DFT results

When a tetragonal Ti<sub>5</sub>Si<sub>4</sub>(110) slab (space group P4<sub>1</sub>2<sub>1</sub>2) (outermost layer a half-occupied layer of Ti, subsurface 2 Si) is calculated with DFT-r2SCAN, the shift of the outer Ti atoms toward the vacuum, relative to the slab midplane is -0.19 Å.

When a tetragonal Be<sub>2</sub>LiNa<sub>2</sub>F<sub>7</sub>(100) slab (space group P-42<sub>1</sub>m) (outermost layer F, subsurface Na) is calculated with DFT-r2SCAN, the shift of the outer F atoms toward the vacuum, relative to the slab midplane is -0.29 Å.

We ran DFT-r2SCAN on an orthorhombic Ag<sub>3</sub>SeF<sub>2</sub>(001) slab (space group Immm) (outermost layer a half-occupied layer of AgSe, subsurface AgF) and found that its shift of the outer Se atoms toward the vacuum, relative to the slab midplane is -0.07 Å and its shift of the outer Ag atoms toward the vacuum, relative to the slab midplane is -0.32 Å.

We ran r2SCAN+rVV10 on a monoclinic HfS<sub>3</sub>(101) slab (space group P2<sub>1</sub>/m) (outermost layer S, subsurface S and HfS) and found that its shift of the outer S atoms toward the vacuum, relative to the slab midplane is 0.05 Å.

When the (10-10) surface of TbPdIn (space group P-62m) (ending in half a plane of TbPdIn over In) is calculated with DFT-r2SCAN, the shift of the outer Pd atoms toward the vacuum, relative to the slab midplane is -0.28 Å, the shift of the outer Tb atoms toward the vacuum, relative to the slab midplane is -0.33 Å and the shift of the outer In atoms toward the vacuum, relative to the slab midplane is 0.12 Å.

We ran DFT-r2SCAN on a tetragonal GaMg<sub>8</sub>(100) slab (space group I4/mmm) (outermost layer a half-occupied layer of Mg<sub>2</sub>Ga, subsurface 2 Mg) and found that its shift of the outer Mg atoms toward the vacuum, relative to the slab midplane is -0.06 Å and its shift of the outer Ga atoms toward the vacuum, relative to the slab midplane is -0.39 Å.

When a monoclinic Cr<sub>2</sub>NiSe<sub>4</sub>(40-1) slab (space group C2/m) (outermost layer a half-occupied layer of Ni, subsurface Se) is calculated with DFT-r2SCAN, the shift of the outer Ni atoms toward the vacuum, relative to the slab midplane is -0.38 Å.

When the (100) surface of Cs2AgCl3 (space group Pnma) (ending in Cs over Cl) is calculated with r2SCAN+rVV10, the shift of the outer Cs atoms toward the vacuum, relative to the slab midplane is -0.23 Å.